| Crystal | Space group | Method | D_calc [g/cm^3] | Cohesive energy [eV atom⁻¹] | Total DOS at the Fermi energy [per eV per atom] |
|---|---|---|---|---|---|
| lithium nickel aluminum silicide (LiNiAlSi) | #216 | PBE | 4.15 | 3.97 | 0.22 |